{"formula": "V_O near the a-HfO2/a-SiO2 interface, model 2", "case": "5.4 Å into the amorphous HfO2 from interface 1, total charge 0, reaction: among the atoms of the O vacancy + H2, a step that breaks Hf-H, Hf-H, Hf-H and Hf-O and forms Hf-H, Hf-H, Hf-O, Hf-H and Hf-O", "xc": "HSE06", "remark": "one path at one site in one model; a more direct path may be much lower; not checked against measurements", "relative energy of the transition state (zero: separated neutral site and H2 gas molecule) [eV]": -0.34}
{"formula": "α-cristobalite SiO2(101) with 4.9 Cl per nm²", "case": "etch step (*O)3SiCl + HCl(g) + H2O(g) → (*O)2SiCl2 + *OH + H2O(g) (HCl breaking the Si-O back bond, with H2O as the proton's relay), 1.63 nm² cell", "xc": "HSE06-D3(BJ)//r2SCAN+rVV10", "E_LUMO − E_vac of the slab (after the step, any gaseous product desorbed) [eV]": -1.44}
{"formula": "gaseous WH(GeH3)(CO)5", "xc": "ωB97X-D3(BJ)", "remark": "a species has a lower, rearranged form", "dipole moment [D]": 1.01}
{"formula": "SiH2(NHtBu)2 adsorbed on bare bixbyite In2O3(111)", "case": "coverage 0.56 per nm², intact", "xc": "RPBE-D3//r2SCAN+rVV10", "remark": "not checked against measurements; at best metastable, as a reacted form is lower in r2SCAN+rVV10", "ΔE_ads (negative means binding) [eV]": -1.45}
{"formula": "clean W(110)", "case": "C atom (in C5H5Co; bonded to H, 2 C and Co; one of 5 alike) of the adsorbed product of the step Co(C5H5)(CO)* → Co(C5H5)* + CO* (earlier: CoCp(CO)2 dissociates at its bond to CO), at a coverage of 0.88/nm²", "xc": "PBEsol ΔSCF on r2SCAN+rVV10 geometries", "remark": "its lab check passed, but had no case like this; the product may have lower forms", "C 1s BE (vs. EF, one-point calibration to experiment) [eV]": 284.29}
{"formula": "aqueous [MoO2(C3H2O4)(C3H3O4)(OH)]²⁻", "case": "distorted octahedral, singlet, ligand bound by 3 carboxyl O, protonated at carboxyl O; ligand, in any protonation state: malonate", "xc": "B3LYP-D4/C-PCM with no outer waters", "distance from the most positive H to its bonded O atom [Å]": 1.017, "E_ZPE [kJ mol⁻¹]": 367.7, "co-ordination number of the molybdenum centre": 6}
{"formula": "TaN(001)/amorphous Al2O3/TaN(001) with an excess of 4.8 O atoms nm⁻²", "case": "O atom (bonded to 1 Si at 1.69 Å, 1 Al at 1.84 Å and 1 Ta at 2.23 Å; bonded to the added Si; 2.1 Å into the amorphous Al2O3 from the electrode's outer plane) at Si on Al's site (2.9 Å into the amorphous Al2O3 from the electrode's outer plane) in a stack", "xc": "r2SCAN ΔSCF", "remark": "atoms' shifts narrowly missed their lab check; one small model of the interface; the stack has a lower, rebuilt form", "ΔEB(O 1s) relative to the same atom in the defect-free system [eV]": 0.89}
{"formula": "Ag at the coincidence interface of Mo(110) with Ru(0001)", "case": "substituting on the most compressed Mo site, one solute atom per 1.05 nm², matched at 15:16 surface cells, rotated by 24.7°, Ru strained by 3% and 0.9%", "xc": "r2SCAN", "remark": "not checked against measurements; an idealized interface, with no sites tried inside the Ru", "energy of the segregated solute minus that of the solute on a substitutional site in bulk Mo [eV]": -0.23}